Simulation summary

DD-r²SCAN gives the fluorine interstitial neighboring platinum at a substitutional site in diamond cubic elemental silicon [Fd3̄m] (lowest-energy configuration for each charge state) a lowest principal value of the force dipole tensor at defect charge q = 0 (positive when it dilates the crystal) of -1.5 eV, an intermediate principal elastic dipole component, charge 0 (sign convention: positive = expansive) of 3.5 eV and a maximum eigenvalue of the elastic dipole tensor P_ij for q = 0 (positive = expansive) of 18.6 eV.
GGA-PBEsol predicts that perovskite BaTiO₃:Na,Nb (2 Na_Ba + 2 Nb_Ti per 8 f.u.) (monoclinic Cm, one special quasirandom structure, stress-free, pseudocubic axes a ≤ b ≤ c) (remark: not checked against measurements; includes local shifts around the defects) has an average polar shift of Ti in the a direction of 0.067 Å, a polar displacement parallel to b averaged over titanium sites of 0.067 Å and a mean Ti polar displacement along the c axis of 0.159 Å.
r²SCAN predicts that a substitutional phosphorus impurity at the oxygen site in beta-gallium sesquioxide (O site surrounded by 3 Ga atoms averaging 1.91 Å away, m_tot(q = +1) = 0 μB, m_tot(q = 0) = 1 μB, q = +1 not in its ground-state configuration) (remark: a lower electronic state was found; one charge is never the lowest (negative U); such values missed their lab check) has a reorganization energy in charge state +1, from the optimized geometry of charge state 0 of 1.92 eV.
HSE predicts that S on Si's site near the interface of HfO2/SiO2 on Si0.75Ge0.25(001) strained to Si (2.5 Å into the Si0.75Ge0.25 from interface 1, the upper (001) face of Si0.75Ge0.25 against SiO2) (remark: one site in one model; shallow levels aren't counted; includes a wider rearrangement of the stack) has a stable charge state at the VBM of Si₀.₇₅Ge₀.₂₅ of 2 e and a stable charge q at the Si₀.₇₅Ge₀.₂₅ conduction-band edge Fermi level position of 0.00 e.